{"compound": "YCu2Sn", "space_group": "I4/mmm", "system": "on the lattice of YRh2Sn", "method": "DFT-r2SCAN", "average DOS within approximately ±0.2 eV of the Fermi level [states/eV per atom]": 0.321, "average Fermi velocity [10⁵ m/s]": 7.581, "directionally averaged bare plasma frequency [eV]": 5.654, "intraband plasma frequency ωp (E ∥ ab) [eV]": 5.728, "Drude plasma frequency for light polarized along c [eV]": 5.502, "product of resistivity and electron mean free path, averaged over directions [10⁻¹⁶ Ω m²]": 13.10}
{"compound": "Si3C", "space_group": "Imm2", "system": "-4.5% biaxial strain in the (001) plane", "method": "WC", "average DOS within approximately ±0.2 eV of the Fermi level [states/eV per atom]": 0.222}
{"compound": "Zr3S4Te2", "space_group": "P3m1", "system": "under biaxial strain of -2% in the (0001) plane", "method": "MVS", "average DOS within approximately ±0.2 eV of the Fermi level [states/eV per atom]": 0.213}
{"compound": "Ge5C", "space_group": "P3m1", "method": "vdW-DF", "average DOS within approximately ±0.2 eV of the Fermi level [states/eV per atom]": 0.110}